Simulation summary

Task: estimate the PBEsol against the same structure relaxed again result for MgTa2O6 (P321) (compare: structure).
Answer: E − E_ref (PBEsol, ref: lower-energy structure in the trial report) 29 meV per atom

Q: What does PBEsol against the same structure relaxed again give for AgVF6 (C2/m) (compare: structure)?
A: The E − E_ref (PBEsol, ref: lower-energy structure in the trial report) is 4 meV per atom.